Compound  Case  Method  Remark  Result
Si(100)(2×1)-H, one H atop each dimer atom  etch step I(g) → I (on its neighbour Si and a further Si), with the surface's Si-Si parted (the first reaction of I• near the Si-Si back bond of (*Si)2(*SiH)SiI), periodic surface cell, 1.18 nm² in area  r2SCAN+rVV10  not checked against measurements; without the halogen atom's spin-orbit coupling  energy of reaction, separated reactants to product -0.42 eV
amorphous indium gallium zinc oxide with an atomic ratio of In:Ga:Zn = 10:1:1  Ga atom (bonded to 4 O at 1.80 to 1.90 Å), sample 6, generated by quenching, no defect introduced  LAK on r2SCAN geometries  such values missed their lab check; a learned potential made the glass; the sign means little, as η is near 1  ⁷¹Ga quadrupolar coupling constant C_Q 11.8 MHz